DFT (r2SCAN) gives a Ru vacancy in a stack of amorphous HfO2 between Ru(0001) electrodes (in the interfacial atomic layer of the electrode at interface 1, 1 Hf and 9 Ru nearest neighbours, areal density 10.5×10¹³ cm⁻²) (remark: one site in one model; only its sign was checked against measurements) a change in the barrier to electrons at the gate electrode (positive when the effective work function goes up) of -0.10 eV.
PBE0-D3(BJ)/SMD//B3LYP-D4 gives the aqueous cleavage of the Si-C bond of Si(OH)3-C≡CH (a cluster model of a low-k film, as made or after a plasma) by HF2⁻ (extra explicit waters: 3, etchant: 1 M, mechanism: associative) (remark: this method missed its lab check) a ΔG of the product complex vs. separated reactants (25 °C) of -56.0 kJ/mol.
hybrid DFT (HSE06) predicts that Sn-substitutional In in freestanding ML 1T-SnS2 (remark: such values missed their lab check) has a (−/+) transition level above the valence band of 0.94 eV, a (−/+) transition level below the conduction band of 1.58 eV and a (+1/-1) charge transition level relative to the vacuum level of -6.50 eV.
harmonic transition-state theory on RPBE//rev-vdW-DF2 predicts that scission of SiCH2CHCH2* into CH2CHCH2* and Si* on an Si-terminated NiSi2(111) surface has a base-10 logarithm of the forward reaction rate constant in s⁻¹ at 200 °C of 6.1, a base-10 logarithm of the forward reaction rate constant in s⁻¹ at 300 °C of 7.5, a base-10 logarithm of the forward reaction rate constant in s⁻¹ at 400 °C of 8.4 and a log10 of the reverse rate constant in s⁻¹ at 300 °C, per site at unit coverages of 6.4.
ωB97M(2)//PBE0-D3(BJ) gives the gas-phase reaction W(NEtMe)6 + NH3 → W(NH2)(NEtMe)5 + HNEtMe (remark: not checked against measurements) an enthalpy of reaction at 298 K of 4.7 kJ/mol.
transition-state theory with Eckart tunneling on ωB97M-V//ωB97X-D3(BJ) gives the reaction SiH(CH3)3(g) + Si2H6(g) → CH3Si(CH3)2SiH3(g) + SiH4(g) (remark: not checked against measurements) a high-pressure-limit log₁₀(reaction efficiency per collision) at 100 °C of -42.8, a high-pressure-limit log₁₀(reaction efficiency per collision) at 200 °C of -34.9, a high-pressure-limit log₁₀(reaction efficiency per collision) at 300 °C of -29.7 and a high-pressure-limit log₁₀(reaction efficiency per collision) at 400 °C of -26.1.
rev-vdW-DF2//r2SCAN+rVV10 predicts that the etch step (*Ge)2(*GeH)GeF + HF(g) + H2O(g) → (*Ge)(*GeH)GeF2 + *GeH + H2O(g) (HF breaking the Ge-Ge back bond, with H2O as the proton's relay) on hydrogen-passivated Ge(100)-2×1 surface with one hydrogen atom on each dimer atom (1.28 nm² slab model) (remark: r2SCAN+rVV10 missed its lab check on barriers) has an intrinsic activation barrier (referenced to the adsorbed reactants) of 1.56 eV, a ΔETS vs. isolated reactants of 0.55 eV and an E(TS) − E(adsorbed products) of 0.90 eV.
rev-vdW-DF2 gives CH3C(C)CH adsorbed on the Mo(110) surface a shortest C–Mo bond length between adsorbate and surface of 2.04 Å, a largest C-C bond length inside the adsorbate of 1.51 Å and a longest C-H bond length in the adsorbate of 1.11 Å.
RPA@PBEsol//r2SCAN+rVV10 gives adsorbed SiH4 on the NH-terminated TiN(111) surface, with NH groups occupying all of the next N positions (adsorbed as the whole molecule, 1.08 per square nanometre) (remark: not checked against measurements; an idealized termination) an adsorption energy E_ads (negative = exothermic) of -0.16 eV.
r2SCAN+rVV10 predicts that the reaction AsH3(g) → AsH2* + H* (dissociative adsorption) at the two atoms of one dimer (bare Si and bare Si) on clean Si(001)-2×1 at an in-plane strain of +3.0% (lateral cell area of 2.51 nm²) has a length of the newly formed As-Si bond in the product of 2.39 Å and a length of the newly formed H-Si bond in the product of 1.49 Å.
DFT (r2SCAN) gives the 60 In atoms in amorphous InZnO_x (In/Zn = 5/1) (pristine structure from quench run 1) (remark: such values missed their lab check, which had only other elements; a learned potential made the glass) an average absolute nuclear quadrupole coupling constant C_Q of ¹¹⁵In across all sites of 210 MHz, a mean abs(C_Q) of ¹¹⁵In (3 sites, In–O CN = 4) of 211 MHz, a mean abs(C_Q) of ¹¹⁵In (19 sites, In–O CN = 5) of 228 MHz and a mean abs(C_Q) of ¹¹⁵In (38 sites, In–O CN = 6) of 202 MHz.
LC-ωPBE-D3(BJ)/SMD//B3LYP-D4 predicts that the aqueous cleavage of the In-O bond of In(OH)2(H2O)-OSn(OH)3 (a cluster model of an oxide of In, Ga, Zn or Sn, such as IGZO or ITO) by HF2⁻ (with 3 extra explicit water molecules and 1 M etchant, route where the new group first attaches to the metal) (remark: this method missed its lab check; in ωB97M-V/SMD it lies below a neighboring minimum, so is no barrier from that side; includes the metal's uptake of water; the metal may hold too few waters; forms with a further bridge, which can be much lower, were left out) has a ΔG‡ for In-O bond cleavage via TS3 measured from the separated reactants at 25 °C of -68.0 kJ/mol.